TiVMoSi6 in P2 by DFT (r2SCAN) => mean bond length between the V site and its 10 nearest neighbours 2.609 angstrom
Al3PN2 in #36, -3% [001] uniaxial strain by DFT (PBE) => largest N–ligand distance in the first coordination shell 1.957 angstrom, mean strain normal to the load axis 0.689 %
CdZrO2Br2 in P4mm by PBE+D3(BJ) => volume 19.0 Å³/atom
AlBi2LaO6 in #146 by DFT (PBEsol) => formation energy from the elements -2.19 eV atom⁻¹
InSe in Fm-3m, on the lattice of InTe by DFT (PBEsol) => calculated band gap Eg 0.00 eV; vs expt.: unstrained InSe (phase not stated): band gap = 1.26 eV
Rb2KVO8 in I-42m by DFT (PBEsol) (remark: doubtful) => hole effective mass mh* harmonically averaged over directions 3.925 mₑ
K2LaYTe4 in C2/m by vdW-DF-cx => calculated band gap Eg 1.40 eV
Si in Pm-3m by PBE+D3 (remark: doubtful) => mean carrier speed at the Fermi energy 13.34 10⁵ m/s